charge-compensated La/Al co-doped polar orthorhombic Hf0.5Zr0.5O2 (Pca2_1) with La on 3.12% and Al on 3.12% of cation sites and vacancies on 1.56% of O sites, stress-free, one quasi-random Hf15Zr15LaAlO63 cell by r2SCAN+rVV10 => V per cation 33.52 Å³, average polar anion displacement relative to the fluorite structure 0.277 angstrom
Si substituting for one Cu atom at a depth of 3.5 Å in Al-terminated θ-CuAl2(001) by rev-vdW-DF2 (remark: run without spin, though it may be magnetic) => height of Si relative to the top atomic plane of the clean surface -3.46 angstrom, Si displacement from the ideal lattice site 0.01 angstrom, distance from the silicon atom to its nearest copper neighbor 2.37 angstrom, distance from the silicon atom to its nearest aluminum neighbor 2.66 angstrom, q_Bader(Si) -1.78 e, greatest distance moved by a host atom 0.11 angstrom
HF adsorbed on bare tetragonal W2N(001), of the β-Mo2N type, coverage 0.68 per nm², intact by rev-vdW-DF2 (remark: the surface is metastable, as it has a lower form; at best metastable, as a reacted form is lower in r2SCAN+rVV10) => min. d(F–W), adsorbate F to surface W 2.35 angstrom
amorphous In-Ga-Zn oxide (In:Ga:Zn = 3:2:1), O atom (of those within 4 Å) whose 1s level changes most at an O vacancy (charge 0) by HSE06 on r2SCAN geometries (remark: such values missed their lab check; a learned potential made the glass; some sites may ionize in a larger cell; some sites aren't minima in HSE06) => absolute value of C_Q(¹⁷O), averaged over 8 sites 4.31 MHz, smallest magnitude of C_Q = e²qQ/h for ¹⁷O among 8 sites 2.47 MHz, upper end of the range of ¹⁷O C_Q magnitudes across 8 sites 6.05 MHz, SD (1σ) of abs(C_Q) for ¹⁷O over 8 sites 1.54 MHz
substitutional Y on the Hf site with a paired O vacancy at the 180° domain boundary on the (010) plane in polar Pca2₁ HfO2, with the tetragonal pattern kept and the polar layers in register, charge +1, defect at (0, 0, 0) and (-0.25, -0.25, -0.25) of the non-polar parent's cell, 3-fold O site, one defect per 53 Å² of wall, wall moving with oxygen staying in its cation tetrahedron by LDA on r2SCAN+rVV10 geometries (remark: not checked against measurements) => DW migration barrier, defect-free, same wall area 0.191 eV
adsorption structure of NH3 on unterminated cubic TaN(100), distorted, coverage 0.65 per nm², intact by rev-vdW-DF2 (remark: the same calculation in r2SCAN+rVV10 missed its lab check; the thin slab distorts; the surface is metastable, as it has a lower form) => E_ads (negative for stable adsorption) -1.33 eV
Y2Ni2In (Cmmm, #65), r2SCAN structure, axes c < a < b by PBEsol + Boltzmann transport with a constant relaxation time (remark: the same calculation in r2SCAN missed its lab check on Hall coefficients for a constant mean free path; a component's sign depends on the scattering that is assumed; so anisotropic that a polycrystal's value can lie far from the mean) => ordinary Hall effect (OHE) coefficient in a weak a-axis magnetic field at 295 K (negative for electrons) -2.74 ×10⁻¹⁰ m³/C, weak-field ordinary Hall coefficient at 295 K with the magnetic field along the b axis -0.079 ×10⁻¹⁰ m³/C, weak-field ordinary Hall constant at 295 K for a c-axis field (positive if hole-like) -1.43 ×10⁻¹⁰ m³/C, orientationally averaged weak-field ordinary Hall coefficient at 295 K -1.42 ×10⁻¹⁰ m³/C
the gas-phase dissociation SnH3(vinyl) → SnH3 + C2H3 by r2SCAN-D4//ωB97X-D3(BJ) (remark: not checked against measurements) => ΔE_diss(0 K) 2.94 eV